Computed values

Q: What does r²SCAN give for an O-vacancy defect close to the Al2O3-on-InP(001) interface (InP termination: In) (4.6 Å into the amorphous Al2O3 from interface 1, the upper cation-terminated (001) face of InP against Al2O3, at a site bonded to 3 Al) (remark: one site in one model; one charge is only metastable; a charge may be bound only by the small cell; a lower structure may be missing; the same calculation in HSE06 missed its lab check)?
A: The (+2/0) charge transition level above the VBM of InP is 2.34 eV.